Relaxed structures from a DFT study of Zn on In's site next to a vacancy of In in In2O3 (Ia-3)

They can include metastable forms and reference structures, such as a clean host or a free molecule. Learned potentials proposed many of the starting structures, and made any amorphous part.

A periodic cell (In62O96Zn, charge -4), relaxed in HSE06:
159
Lattice="0 -10.157 -10.157 0 -10.157 10.157 -10.157 0 10.157" pbc="T T T"
In -2.19 -10.159 -7.631
O -0.977 -11.581 -6.425
O -1.404 -8.806 -6.069
In -2.559 -12.323 -5.073
In -0.001 -10.156 -5.081
O -3.652 -8.816 -4.192
O -1.43 -13.884 -4.116
O -4.129 -11.567 -3.808
O -1.347 -11.102 -3.671
O -0.964 -6.512 -3.727
In -0.028 -12.68 -2.887
In -2.193 -15.246 -2.537
In -2.914 -10.125 -2.492
In -2.197 -5.107 -2.525
In -5.091 -12.605 -2.161
In -0.006 -7.635 -2.166
O -6.63 -11.321 -1.679
O -3.893 -8.539 -1.482
O -3.727 -14.344 -1.413
O -0.941 -13.837 -1.355
O -1.266 -9.218 -1.407
O -1.004 -3.69 -1.358
O -3.484 -11.629 -1.169
O -1.408 -16.594 -0.977
O -1.401 -6.435 -0.942
In -7.595 -12.28 -0.08
In -5.068 -15.233 -0.002
In -2.542 -13.03 -0.026
In -2.583 -7.992 0.034
In -2.54 -2.886 -0.003
O -3.667 -6.347 0.946
O -3.649 -16.592 0.973
O -1.403 -11.51 0.993
O -1.469 -1.334 0.967
O -6.678 -8.673 1.186
O -0.979 -18.883 1.336
O -4.116 -3.616 1.335
O -1.338 -14.269 1.414
O -4.08 -13.83 1.351
O -8.897 -11.081 1.434
O -0.879 -8.746 1.351
O -6.427 -5.966 1.411
O -1.349 -4.1 1.425
O -6.269 -11.775 1.466
O -3.586 -8.977 1.621
In -0.006 -12.696 2.204
In -5.106 -7.662 2.169
In -2.877 -15.23 2.537
In -7.246 -10.191 2.485
In -2.906 -5.081 2.521
In -2.192 -10.138 2.553
In -5.101 -12.694 2.863
In -10.128 -7.637 2.878
In -5.078 -2.528 2.889
O -1.349 -6.043 3.646
O -3.745 -0.958 3.619
O -4.103 -16.649 3.721
O -1.337 -16.205 3.663
O -6.432 -14.29 3.682
O -9.195 -13.801 3.73
O -0.966 -11.571 3.74
O -3.729 -11.154 3.672
O -8.802 -9.207 3.681
O -4.13 -6.479 3.73
O -6.431 -4.085 3.674
O -6.019 -8.745 3.813
O -3.662 -13.896 4.11
O -1.386 -8.804 4.143
O -8.727 -6.431 4.115
O -3.653 -3.727 4.1
O -6.492 -11.504 4.188
In -5.101 -20.3 5.09
In -2.538 -17.432 5.074
In -5.079 -15.237 5.08
In -7.62 -13.041 5.081
In -2.534 -12.358 5.075
In -5.075 -10.169 5.083
In -7.6 -7.986 5.073
In -2.549 -7.275 5.053
In -10.146 -5.084 5.092
In -5.079 -5.073 5.08
In -0.006 -5.074 5.07
In -7.607 -2.864 5.123
O -6.501 -16.56 6.046
O -1.412 -13.897 6.049
O -8.747 -11.504 6.065
O -3.651 -8.818 6.053
O -6.5 -6.43 6.055
O -6.054 -13.814 6.433
O -4.111 -11.586 6.435
O -9.181 -8.733 6.432
O -0.97 -6.492 6.419
O -6.021 -3.674 6.427
O -6.424 -19.314 6.48
O -3.727 -16.184 6.473
O -8.819 -14.26 6.494
O -1.373 -11.132 6.493
O -6.416 -9.195 6.54
O -3.728 -6.067 6.485
O -8.804 -4.131 6.511
In -5.084 -17.797 7.283
In -5.08 -7.623 7.267
In -7.278 -15.242 7.619
In -7.968 -10.156 7.624
In -2.888 -10.161 7.615
In -7.245 -5.066 7.637
In -10.124 -17.807 7.946
In -5.084 -12.698 7.964
O -8.817 -16.193 8.735
O -3.749 -14.26 8.725
O -6.423 -11.127 8.741
O -1.375 -9.178 8.724
O -8.805 -6.058 8.735
O -6.073 -16.641 8.808
O -9.179 -11.588 8.817
O -4.115 -8.741 8.813
O -6.041 -6.538 8.82
O -9.32 -1.475 8.874
O -8.76 -18.963 9.159
O -6.51 -13.875 9.18
O -3.668 -11.501 9.184
O -8.694 -8.822 9.195
O -6.49 -3.804 9.214
In -2.531 -7.963 10.149
In -7.626 -17.469 10.156
In -10.154 -15.241 10.152
In -5.093 -15.231 10.154
In -7.619 -12.35 10.162
In -10.148 -10.162 10.17
In -5.079 -10.155 10.155
In -7.611 -7.266 10.157
In -10.153 -5.069 10.154
O -8.743 -13.878 11.128
O -6.495 -8.813 11.122
O -8.75 -3.725 11.106
O -9.211 -16.629 11.513
O -6.049 -11.571 11.495
O -9.169 -6.487 11.505
O -8.796 -11.135 11.584
O -3.738 -9.183 11.568
O -6.414 -6.053 11.586
In -5.075 -7.615 12.349
In -10.146 -2.512 12.318
In -7.96 -15.229 12.698
In -7.27 -10.148 12.699
In -7.963 -5.045 12.675
In -10.139 -7.621 13.049
O -8.799 -9.186 13.81
O -9.188 -13.825 13.893
O -6.054 -8.724 13.87
O -6.507 -11.494 14.25
O -8.734 -6.415 14.265
In -10.13 -10.159 15.269
In -7.624 -7.976 15.271
O -8.778 -11.527 16.179
O -9.185 -8.732 16.561
In -10.139 -12.674 17.442
Zn -7.889 -10.156 17.746
In -10.143 -10.151 20.273

A periodic cell (In62O96Zn, charge -3, net moment 1 μB), relaxed in HSE06:
159
Lattice="0 -10.157 -10.157 0 -10.157 10.157 -10.157 0 10.157" pbc="T T T"
In -2.185 -10.16 -7.636
O -0.982 -11.58 -6.428
O -1.408 -8.807 -6.07
In -2.559 -12.326 -5.082
In -0.006 -10.153 -5.077
O -3.663 -8.82 -4.19
O -1.435 -13.884 -4.114
O -4.139 -11.578 -3.807
O -1.359 -11.106 -3.671
O -0.963 -6.509 -3.73
In -0.03 -12.68 -2.885
In -2.185 -15.257 -2.543
In -2.919 -10.129 -2.493
In -2.19 -5.095 -2.531
In -5 -12.719 -2.208
In -0.011 -7.634 -2.171
O -6.583 -11.247 -1.674
O -3.924 -8.568 -1.474
O -3.73 -14.364 -1.414
O -0.959 -13.835 -1.354
O -1.279 -9.216 -1.41
O -0.972 -3.658 -1.35
O -3.532 -11.635 -1.163
O -1.411 -16.599 -0.977
O -1.409 -6.429 -0.951
In -5.076 -15.233 0.009
In -0.001 -15.237 -0.004
In -2.544 -13.023 -0.014
In -7.609 -12.344 0.04
In -10.113 -10.16 -0.039
In -2.595 -7.996 0.026
In -0.009 -5.085 0.005
In -2.542 -2.882 -0.006
O -3.669 -6.349 0.939
O -1.437 -1.337 0.946
O -3.65 -16.592 0.972
O -1.412 -11.505 0.988
O -6.686 -8.682 1.17
O -0.962 -18.896 1.333
O -4.092 -13.829 1.345
O -0.889 -8.745 1.347
O -4.114 -3.614 1.332
O -1.345 -14.264 1.414
O -8.885 -11.113 1.44
O -6.427 -5.968 1.408
O -1.353 -4.103 1.423
O -6.232 -11.743 1.455
O -3.598 -8.983 1.611
In -0.008 -12.692 2.198
In -5.111 -7.665 2.159
In -0.009 -2.531 2.183
In -2.878 -15.233 2.537
In -7.241 -10.177 2.501
In -2.201 -10.136 2.55
In -2.911 -5.087 2.519
In -5.094 -12.692 2.875
In -10.13 -7.635 2.878
In -5.077 -2.526 2.883
O -1.352 -6.044 3.647
O -3.743 -0.958 3.62
O -4.106 -16.65 3.721
O -1.339 -16.208 3.66
O -6.432 -14.287 3.682
O -9.198 -13.807 3.737
O -0.967 -11.572 3.742
O -3.728 -11.153 3.678
O -8.806 -9.209 3.679
O -4.133 -6.486 3.723
O -6.434 -4.084 3.671
O -6.022 -8.745 3.809
O -3.658 -13.896 4.108
O -1.392 -8.808 4.141
O -8.727 -6.429 4.112
O -3.659 -3.73 4.097
O -6.491 -11.503 4.182
In -2.554 -7.276 5.049
In -2.541 -17.434 5.074
In -5.077 -15.236 5.082
In -7.621 -13.039 5.086
In -2.53 -12.359 5.08
In -5.073 -10.165 5.087
In -7.603 -7.984 5.073
In -10.15 -5.085 5.083
In -5.085 -5.083 5.063
In -0.011 -5.076 5.075
In -7.616 -2.861 5.097
O -6.5 -16.566 6.044
O -1.404 -13.895 6.053
O -8.753 -11.503 6.062
O -3.648 -8.817 6.058
O -6.503 -6.426 6.055
O -6.053 -13.814 6.432
O -4.101 -11.584 6.435
O -9.183 -8.732 6.43
O -0.975 -6.496 6.418
O -6.029 -3.673 6.423
O -6.44 -19.33 6.498
O -3.725 -16.185 6.475
O -8.823 -14.261 6.498
O -1.349 -11.139 6.511
O -6.414 -9.188 6.541
O -3.734 -6.06 6.481
O -8.799 -4.12 6.499
In -5.085 -17.792 7.282
In -5.078 -7.615 7.27
In -7.279 -15.24 7.619
In -7.968 -10.154 7.622
In -2.882 -10.161 7.617
In -7.26 -5.07 7.624
In -10.137 -17.796 7.951
In -5.082 -12.695 7.962
O -8.821 -16.195 8.735
O -3.735 -14.253 8.723
O -6.424 -11.124 8.738
O -1.354 -9.2 8.733
O -8.808 -6.047 8.738
O -6.074 -16.637 8.806
O -9.184 -11.585 8.815
O -4.109 -8.73 8.814
O -6.047 -6.501 8.818
O -9.136 -1.461 8.831
O -8.751 -18.969 9.143
O -6.505 -13.873 9.178
O -3.667 -11.495 9.185
O -8.7 -8.815 9.191
O -6.485 -3.723 9.179
In -7.627 -17.457 10.156
In -5.09 -15.228 10.15
In -7.62 -12.348 10.158
In -10.15 -10.156 10.168
In -5.079 -10.152 10.152
In -2.525 -7.971 10.155
In -7.616 -7.264 10.157
O -8.746 -13.876 11.125
O -6.491 -8.804 11.12
O -8.755 -3.754 11.13
O -9.214 -16.628 11.508
O -6.051 -11.565 11.493
O -9.171 -6.495 11.509
O -8.801 -11.132 11.581
O -3.732 -9.186 11.567
O -6.418 -6.043 11.58
In -5.071 -7.616 12.349
In -7.963 -15.229 12.691
In -7.272 -10.146 12.693
In -7.966 -5.07 12.701
In -10.148 -7.627 13.048
O -8.8 -9.188 13.812
O -9.191 -13.82 13.89
O -6.057 -8.723 13.872
O -6.507 -11.493 14.246
O -8.74 -6.421 14.272
In -5.106 -10.143 15.242
In -10.137 -10.162 15.257
In -7.621 -7.975 15.265
O -8.751 -11.506 16.194
O -9.201 -8.723 16.556
In -10.116 -12.676 17.442
Zn -7.999 -10.066 17.704

A periodic cell (In62O96Zn, charge -2), relaxed in HSE06:
159
Lattice="0 -10.157 -10.157 0 -10.157 10.157 -10.157 0 10.157" pbc="T T T"
In -2.206 -10.163 -7.617
In -0.014 -7.619 -7.278
O -1.016 -11.573 -6.455
O -1.438 -8.814 -6.06
In -0.005 -15.226 -5.07
In -2.534 -12.36 -5.08
In -0.002 -5.086 -5.069
O -1.418 -13.892 -4.114
O -3.68 -8.81 -4.109
O -4.153 -11.589 -3.747
O -1.398 -11.122 -3.654
O -0.99 -6.481 -3.714
In -2.18 -15.216 -2.551
In -2.908 -10.156 -2.537
In -2.192 -5.088 -2.527
In -5.083 -12.705 -2.194
O -3.745 -14.27 -1.424
O -0.998 -13.834 -1.366
O -6.424 -11.118 -1.409
O -1.391 -9.204 -1.42
O -0.971 -3.642 -1.352
O -4.15 -8.724 -1.33
O -1.399 -16.58 -0.968
O -3.683 -11.503 -0.969
O -1.422 -6.418 -0.967
In -5.077 -15.229 0.01
In -2.524 -13.034 -0.014
In -7.619 -12.349 0.005
In -10.139 -10.158 0.001
In -5.083 -10.151 0.018
In -2.521 -7.965 0.007
In -0.007 -5.077 -0.01
In -2.547 -2.873 -0.02
O -1.422 -1.339 0.94
O -3.649 -16.569 0.981
O -1.442 -11.501 0.97
O -6.507 -8.801 1.047
O -3.676 -6.412 0.972
O -0.964 -18.905 1.341
O -4.11 -13.807 1.339
O -4.113 -3.642 1.333
O -1.349 -14.265 1.421
O -6.055 -11.571 1.356
O -8.81 -11.131 1.425
O -3.763 -9.179 1.443
O -1.003 -8.739 1.365
O -6.419 -6.036 1.423
O -1.363 -4.1 1.407
In -5.088 -7.619 2.224
In -0.018 -2.538 2.196
In -2.878 -15.233 2.538
In -2.176 -10.159 2.52
In -2.891 -5.077 2.532
In -7.278 -10.173 2.582
In -5.112 -2.511 2.814
In -5.067 -12.698 2.886
In -0.008 -7.624 2.873
O -3.719 -11.132 3.648
O -8.83 -9.175 3.601
O -3.764 -0.979 3.642
O -4.109 -16.659 3.739
O -1.346 -16.209 3.66
O -6.428 -14.26 3.65
O -9.21 -13.856 3.695
O -0.956 -11.577 3.736
O -4.12 -6.518 3.742
O -1.363 -6.052 3.663
O -6.418 -4.124 3.657
O -6.073 -8.752 3.902
O -3.647 -13.9 4.1
O -6.467 -11.509 4.118
O -1.414 -8.82 4.127
O -8.736 -6.383 4.08
O -3.675 -3.737 4.088
In -2.531 -17.436 5.094
In -5.083 -15.236 5.074
In -7.649 -13.043 5.068
In -2.487 -12.367 5.05
In -5.044 -10.229 5.133
In -10.146 -10.146 5.131
In -7.723 -7.948 5.072
In -2.528 -7.281 5.085
In -5.073 -5.101 5.073
In -7.615 -2.896 5.056
O -8.915 -11.642 5.836
O -6.498 -16.578 6.057
O -1.402 -13.891 6.05
O -3.648 -8.819 6.056
O -6.473 -6.578 6.091
O -9.257 -8.584 6.278
O -6.037 -13.802 6.393
O -3.991 -11.635 6.398
O -0.969 -6.51 6.428
O -6.048 -3.718 6.421
O -6.422 -19.345 6.489
O -3.743 -16.202 6.501
O -8.803 -14.311 6.5
O -1.294 -11.12 6.505
O -3.731 -6.052 6.501
O -8.792 -4.115 6.49
O -6.088 -9.63 7.028
In -5.089 -17.761 7.276
In -10.065 -12.618 7.313
In -5.028 -7.64 7.344
In -7.264 -15.177 7.638
In -2.847 -10.163 7.623
In -7.263 -5.102 7.625
In -5.092 -12.645 7.912
In -10.136 -17.764 7.967
In -10.111 -7.682 7.962
O -6.113 -10.597 8.122
O -8.795 -16.2 8.746
O -3.736 -14.247 8.723
O -1.296 -9.194 8.731
O -8.804 -5.991 8.732
O -6.053 -16.603 8.821
O -3.994 -8.688 8.846
O -6.031 -6.492 8.83
O -9.173 -1.418 8.807
O -9.199 -11.786 8.991
O -8.7 -18.968 9.197
O -6.49 -13.729 9.158
O -3.685 -11.488 9.179
O -6.495 -3.723 9.185
O -8.915 -8.654 9.381
In -10.144 -15.205 10.145
In -5.104 -15.173 10.148
In -10.071 -10.219 10.084
In -5.105 -10.103 10.097
In -7.616 -17.416 10.176
Zn -7.772 -12.455 10.182
In -2.496 -7.947 10.183
In -7.65 -7.262 10.164
O -6.477 -8.784 11.111
O -8.747 -3.716 11.111
O -8.736 -13.935 11.156
O -6.082 -11.554 11.351
O -9.199 -16.679 11.491
O -9.209 -6.446 11.534
O -8.849 -11.133 11.648
O -3.73 -9.181 11.577
O -6.428 -6.041 11.581
In -10.137 -12.686 12.328
In -5.074 -7.62 12.349
In -7.287 -10.173 12.622
In -7.978 -15.219 12.682
In -7.978 -5.075 12.695
O -8.8 -9.175 13.815
O -9.201 -13.803 13.909
O -6.056 -8.748 13.873
O -6.51 -11.516 14.209
O -8.747 -6.43 14.276
In -10.131 -10.157 15.224
In -5.091 -10.162 15.213
In -7.614 -7.958 15.224
O -8.7 -11.505 16.203
O -9.173 -8.737 16.588
In -10.136 -12.701 17.425
In -7.954 -10.153 17.773

A periodic cell (In62O96Zn, charge +2, net moment 4 μB), relaxed in HSE06:
159
Lattice="0 -10.157 -10.157 0 -10.157 10.157 -10.157 0 10.157" pbc="T T T"
In -2.194 -10.152 -7.614
In -0.011 -7.623 -7.276
O -0.963 -11.572 -6.405
O -1.442 -8.818 -6.027
In -2.543 -12.344 -5.085
In 0 -10.162 -5.071
O -1.422 -13.887 -4.096
O -3.826 -8.797 -4.098
O -4.125 -11.562 -3.756
O -0.968 -6.491 -3.743
O -1.357 -11.12 -3.65
O -6.699 -9.748 -2.979
In 0.001 -12.693 -2.882
In -2.933 -10.146 -2.59
In -2.148 -15.273 -2.543
In -2.151 -5.036 -2.546
In -4.895 -12.869 -2.32
O -6.692 -10.611 -2.159
O -3.68 -14.324 -1.396
O -1.388 -9.186 -1.436
O -0.963 -13.822 -1.339
O -4.146 -8.758 -1.318
O -0.964 -3.646 -1.323
O -1.378 -16.611 -0.987
O -3.814 -11.523 -0.988
O -1.418 -6.418 -0.991
In -5.076 -15.236 0.023
In -2.531 -13.051 0.009
In -2.504 -7.939 0.009
In -0.013 -5.099 0.004
In -2.555 -2.887 -0.001
In -0.071 -0.121 -0.021
In -7.722 -12.427 0.06
In -4.942 -10.127 0.151
O -1.454 -11.493 0.944
O -6.47 -8.819 0.924
O -3.652 -16.576 0.983
O -3.651 -6.415 0.966
O -1.455 -1.375 0.995
O -6.091 -11.562 1.207
O -0.965 -18.921 1.336
O -4.122 -13.797 1.334
O -0.964 -8.744 1.326
O -1.341 -14.262 1.423
O -6.397 -6.031 1.441
O -1.343 -4.118 1.42
O -4.099 -3.645 1.35
O -8.847 -11.163 1.459
O -3.686 -9.141 1.48
In -5.068 -7.593 2.213
In -0.035 -2.565 2.236
In -2.876 -15.241 2.539
In -7.311 -10.142 2.519
In -2.876 -5.068 2.543
In -2.161 -10.166 2.553
In -0.021 -7.596 2.848
In -5.079 -12.697 2.869
In -5.06 -2.521 2.893
O -3.742 -11.133 3.626
O -6.394 -4.144 3.624
O -3.7 -0.99 3.628
O -4.121 -16.664 3.742
O -1.345 -16.212 3.658
O -6.416 -14.272 3.656
O -9.18 -13.808 3.746
O -0.958 -11.554 3.744
O -8.827 -9.175 3.655
O -6.065 -8.741 3.703
O -4.092 -6.51 3.734
O -1.341 -6.041 3.653
O -6.501 -11.511 4.039
O -3.646 -13.893 4.096
O -1.447 -8.783 4.088
O -8.742 -6.411 4.109
O -3.65 -3.746 4.113
In -7.526 -2.941 5.016
In -2.55 -17.445 5.071
In -5.074 -15.238 5.055
In -7.618 -13.042 5.071
In -2.524 -12.349 5.072
In -5.079 -10.156 5.056
In -0.052 -10.033 5.106
In -7.626 -7.962 5.076
In -2.547 -7.266 5.081
In -5.061 -5.122 5.052
In -0.013 -5.058 5.069
O -8.726 -11.511 6.046
O -3.661 -8.819 6.044
O -6.502 -6.434 6.05
O -6.457 -16.75 6.11
O -1.381 -13.858 6.06
O -6.051 -13.871 6.412
O -4.11 -11.59 6.399
O -9.185 -8.744 6.42
O -0.962 -6.51 6.398
O -6.015 -3.718 6.39
O -3.685 -16.142 6.474
O -8.81 -14.284 6.506
O -1.323 -11.107 6.511
O -6.418 -9.193 6.481
O -3.727 -6.052 6.509
O -8.783 -4.03 6.489
In -4.914 -17.619 7.341
In -5.082 -7.615 7.278
In -7.277 -15.247 7.618
In -7.954 -10.159 7.613
In -2.9 -10.155 7.614
In -7.282 -5.067 7.604
In -10.138 -17.816 7.886
In -10.156 -7.621 7.948
In -5.082 -12.695 7.951
O -8.782 -16.278 8.734
O -3.728 -14.259 8.723
O -6.418 -11.124 8.737
O -1.322 -9.201 8.718
O -8.81 -6.029 8.724
O -6.003 -16.617 8.831
O -9.186 -11.572 8.809
O -4.111 -8.722 8.821
O -6.054 -6.435 8.816
O -9.126 -1.471 8.876
O -6.447 -3.544 9.11
O -6.503 -13.889 9.178
O -3.66 -11.493 9.178
O -8.739 -8.803 9.177
O -8.844 -18.902 9.417
In -10.155 -10.158 10.14
In -7.539 -17.35 10.197
In -10.152 -15.253 10.153
In -5.058 -15.188 10.175
In -7.618 -12.348 10.161
In -5.083 -10.155 10.172
In -2.53 -7.96 10.161
In -7.616 -7.279 10.162
O -8.738 -13.908 11.119
O -6.506 -8.809 11.182
O -8.751 -3.792 11.157
O -9.17 -16.672 11.496
O -6.055 -11.577 11.507
O -9.185 -6.513 11.482
O -8.822 -11.137 11.579
O -3.742 -9.175 11.588
O -6.417 -6.044 11.578
In -10.154 -12.688 12.351
In -5.091 -7.644 12.393
In -7.974 -15.234 12.697
In -7.273 -10.19 12.749
In -7.958 -5.085 12.696
O -8.85 -9.164 13.769
O -9.172 -13.802 13.891
O -6.067 -8.777 14.024
O -8.744 -6.376 14.236
O -6.46 -11.506 14.298
Zn -4.911 -10.176 15.02
In -7.681 -7.917 15.146
In -10.154 -15.219 15.235
O -8.842 -11.567 15.992
O -9.104 -8.677 16.513
In -10.142 -12.657 17.497

A periodic cell (In62O96Zn, charge +1, net moment 3 μB), relaxed in HSE06:
159
Lattice="0 -10.157 -10.157 0 -10.157 10.157 -10.157 0 10.157" pbc="T T T"
In -2.178 -10.161 -7.642
In -0.021 -7.614 -7.27
O -0.96 -11.573 -6.413
O -1.45 -8.822 -6.013
In -0.007 -15.227 -5.076
In -2.536 -12.35 -5.095
In -0.004 -10.158 -5.075
O -1.423 -13.896 -4.096
O -3.845 -8.804 -4.095
O -4.121 -11.571 -3.764
O -1.36 -11.123 -3.655
O -0.977 -6.495 -3.734
In -0.002 -12.696 -2.887
O -6.752 -9.732 -2.92
In -2.939 -10.151 -2.593
In -2.126 -15.297 -2.529
In -2.165 -5.043 -2.54
In -4.888 -12.88 -2.325
O -6.693 -10.637 -2.15
In -0.004 -7.622 -2.206
O -3.676 -14.334 -1.398
O -1.392 -9.193 -1.44
O -0.97 -13.806 -1.338
O -4.146 -8.765 -1.317
O -0.98 -3.667 -1.328
O -1.384 -16.601 -0.963
O -3.817 -11.527 -0.993
O -1.421 -6.428 -0.983
In -5.072 -15.242 0.021
In -2.533 -13.053 0.008
In -0.003 -10.159 -0.018
In -2.512 -7.946 0.01
In -0.017 -5.096 0.002
In -2.543 -2.871 0.003
In -7.712 -12.433 0.054
In -4.95 -10.132 0.153
O -1.458 -11.49 0.942
O -3.657 -16.584 0.987
O -6.452 -8.84 0.96
O -3.658 -6.419 0.967
O -1.4 -1.349 0.954
O -6.074 -11.587 1.208
O -4.12 -13.806 1.335
O -0.966 -8.743 1.321
O -4.102 -3.652 1.346
O -0.986 -18.907 1.365
O -1.347 -14.251 1.431
O -6.433 -6.066 1.414
O -1.345 -4.113 1.422
O -8.814 -11.164 1.465
O -3.685 -9.146 1.478
In -5.086 -7.592 2.207
In -0.025 -2.545 2.212
In -2.878 -15.246 2.539
In -7.301 -10.142 2.526
In -2.877 -5.075 2.539
In -2.164 -10.166 2.552
In -0.022 -7.598 2.846
In -5.078 -12.702 2.869
In -5.058 -2.526 2.886
O -3.742 -11.137 3.629
O -6.392 -4.155 3.617
O -3.691 -0.995 3.615
O -4.128 -16.667 3.744
O -1.358 -16.208 3.675
O -6.418 -14.272 3.655
O -9.187 -13.806 3.736
O -0.96 -11.555 3.74
O -8.828 -9.172 3.657
O -6.061 -8.739 3.722
O -4.088 -6.518 3.732
O -1.34 -6.043 3.66
O -6.496 -11.512 4.045
O -3.651 -13.896 4.1
O -1.452 -8.785 4.081
O -8.746 -6.412 4.131
O -3.65 -3.751 4.11
In -5.055 -5.131 5.048
In -7.527 -2.95 5.011
In -2.56 -17.451 5.077
In -5.082 -15.243 5.058
In -7.625 -13.041 5.065
In -2.523 -12.352 5.076
In -5.076 -10.156 5.063
In -0.052 -10.033 5.102
In -7.628 -7.963 5.08
In -2.529 -7.269 5.099
O -8.73 -11.504 6.041
O -3.659 -8.822 6.046
O -6.462 -16.746 6.096
O -1.385 -13.864 6.062
O -6.496 -6.437 6.053
O -6.051 -13.869 6.414
O -4.11 -11.591 6.405
O -9.189 -8.744 6.424
O -0.934 -6.531 6.427
O -6.012 -3.723 6.383
O -3.694 -16.152 6.479
O -8.805 -14.268 6.488
O -1.324 -11.116 6.505
O -6.421 -9.194 6.486
O -3.719 -6.056 6.51
O -8.781 -4.04 6.488
In -4.937 -17.625 7.348
In -5.079 -7.618 7.279
In -7.279 -15.238 7.629
In -7.959 -10.159 7.612
In -2.894 -10.157 7.624
In -7.281 -5.069 7.604
In -10.058 -17.854 7.957
In -5.079 -12.7 7.958
O -8.79 -16.174 8.74
O -3.733 -14.266 8.732
O -6.425 -11.121 8.737
O -1.359 -9.208 8.724
O -8.812 -6.031 8.722
O -6.023 -16.63 8.829
O -9.191 -11.569 8.803
O -4.13 -8.723 8.823
O -6.058 -6.439 8.816
O -9.131 -1.54 8.884
O -6.436 -3.558 9.107
O -6.495 -13.877 9.183
O -3.672 -11.499 9.183
O -8.744 -8.803 9.179
O -8.838 -18.868 9.353
In -10.106 -0.017 10.103
In -7.635 -17.433 10.174
In -10.151 -15.242 10.157
In -5.082 -15.209 10.176
In -7.621 -12.345 10.159
In -5.088 -10.152 10.169
In -2.518 -7.97 10.159
In -7.621 -7.277 10.163
O -8.739 -13.883 11.127
O -6.512 -8.807 11.18
O -8.747 -3.799 11.151
O -9.203 -16.624 11.538
O -6.058 -11.575 11.507
O -9.192 -6.513 11.477
O -8.826 -11.129 11.573
O -3.752 -9.185 11.586
O -6.421 -6.044 11.578
In -10.152 -12.687 12.352
In -5.089 -7.649 12.388
In -7.978 -15.243 12.687
In -7.273 -10.192 12.745
In -7.964 -5.081 12.694
O -8.852 -9.165 13.744
O -9.174 -13.805 13.894
O -6.065 -8.784 14.018
O -8.742 -6.376 14.227
O -6.456 -11.513 14.294
Zn -4.907 -10.183 15.011
In -7.682 -7.921 15.137
In -10.156 -15.222 15.241
O -8.847 -11.578 15.976
O -9.117 -8.67 16.462
In -10.144 -12.664 17.503
